* F at the asymmetric 52.2° grain boundary (3 4̄ 0)/(2 1̄1 10) (Σ75) in fcc Ir, putative ground state, 3.61 solutes/nm²: PBEsol (remark: not checked against measurements; the solute changed the boundary's structure) mean E_seg per solute from the lowest-energy site in bulk Ir, negative if bound -2.76 eV